First-principles data

Calculations on a slab cut parallel to the (100) plane of AlCa₂F₈ (≈13-Å-thick layer with the outermost Ca substituted by Sr, indices in the ordered crystal's lattice basis) with DFT (r2SCAN) yield a workfunction of 6.97 eV. Calculations on the N₄NbZr₄ (100) surface (I4/m, #87) (3.5 Å thick film) with vdW-DF3-opt1 yield a workfunction of 3.16 eV. Calculations on the LaZn₄ (100) surface (Cmcm, #63) (12.5 Å thick film) with r²SCAN+SOC yield a workfunction of 3.75 eV. Calculations on a (10-11) film of LaCu2P2 (about 12 Å thick (on the ordered crystal's own axes), with Zr for the outermost La) with DFT (r2SCAN) yield a workfunction of 4.94 eV. Calculations on a freestanding sheet of Mo₃ReS₁₀W (Cm, #8) (number of layers: 2) with r²SCAN+D3(BJ)-ATM yield a workfunction of 4.28 eV. With AM05, we obtain for the PtRh₂Sc₃ (110) surface (P4/mmm, #123) (9.1 Å thick film) a workfunction of 3.46 eV. Calculations on a slab cut parallel to the (101̄0) plane of Ca₃GaIn₂Mg₃ (thickness ≈ 14 Å, indices referred to the ordered cell) with GAM yield a workfunction of 3.06 eV. Calculations on the Al₃Pd (100) surface (Pnma, #62) (16.8 Å thick film) with hybrid DFT (HSE06) yield a workfunction of 4.08 eV.